First-principles data

Ca<sub>2</sub>LaNi (space group P4mm, #99) was studied in PBEsol, where its formation energy equals -0.06 eV/atom.
Within r2SCAN, O<sub>4</sub>SmV (space group I4<sub>1</sub>/a, #88) is found to have a net magnetic moment of 0.83 μB/atom.
Au<sub>6</sub>Ba<sub>2</sub>GeSi (space group P4mm, #99) was studied in PET-MAD-S 1.6 (machine-learned potential), where its formation energy equals -0.60 eV/atom.
An I<sub>Te</sub> center (next to 5 Ba and 1 Ca) in Ba<sub>3</sub>CaTe<sub>4</sub> (space group Cmmm, #65) (1/16 substitution) was studied in r2SCAN, where its lattice constant a equals 9.758 Å, its lattice constant b equals 13.82 Å, its lattice constant c equals 4.871 Å, its mean distance from the doped site to its 6 nearest neighbours equals 3.575 Å and its change in volume per atom equals -0.261 %.
An Al<sub>Pt</sub>[0] center (5-fold site) in AlLaPt<sub>2</sub>Si (space group P4/nmm, #129) (40-site supercell) was studied in v2-sregTM, where its density of states within about 0.4 eV of the Fermi level equals 0.610 states/eV per atom.
the (110) Cu<sub>2</sub>Se<sub>4</sub>SnTl<sub>2</sub> surface (space group Fmm2, #42) (slab thickness = 12.0 Å) was studied in HISS, where its ionization energy equals 6.13 eV.
Within WC, a Cd<sub>Sn</sub> center in AgScSn (space group P6<sub>3</sub>mc, #186) (1/12 substitution) is found to have a density of states within about 0.4 eV of the Fermi level of 0.361 states/eV per atom.
A V<sub>Y</sub>[0] center in Mg<sub>3</sub>Pd<sub>4</sub>Y (space group P4/mmm, #123) (32-atom supercell, elemental reference states) was studied in HSE06 (remark: doubtful: it includes the strain energy of another functional's geometry), where its formation energy equals 2.86 eV.
Within N12, a V<sub>P</sub>[0] center (site 2 of 3) in AsIn<sub>2</sub>P (space group Pmm2, #25) (32-site supercell) is found to have a calculated gap between filled and empty levels of 0.000 eV.
Within HSEsol, the (100) Cd<sub>2</sub>STe surface (space group Pmn2<sub>1</sub>, #31) (slab thickness = 6.5 Å) is found to have an ionization energy of 6.11 eV.
Within r2SCAN, Al<sub>7</sub>GeTi<sub>4</sub> (space group C2, #5) (widely separated impurity pair) is found to have a density of states within about 0.4 eV of the Fermi level of 0.464 states/eV per atom and an interaction energy of the pair (negative for attraction) of 0.096 eV.
Within r2SCAN, the (10-10) NbNiP<sub>2</sub> surface (space group P6<sub>3</sub>/mmc, #194) (slab thickness = 11.6 Å) is found to have a work function of 4.97 eV.